La4Ag2InGa (space group R-3m); PET-OMat-S (machine-learned potential) (remark: without LO-TO splitting); highest zone-center phonon 124 cm-1